Calculated properties

- monoclinic InGaZnO4 (#10), Hf–F defect pair (Hf_In–F_i), cation-ordered structure, In site coordinated by 6 O, average distance 2.19 Å, total magnetic moment 1 μB for q = +1 and 0 μB for q = 0, metastable configuration for q = 0: r2SCAN + one-dimensional multiphonon theory with HSE06 coupling (remark: from an extrapolated curve; other routes probably dominate; such values missed their lab check badly, and real capture can be far faster) direct multiphonon capture cross-section at 300 K (hole capture at charge 0) 5.8e-20 cm²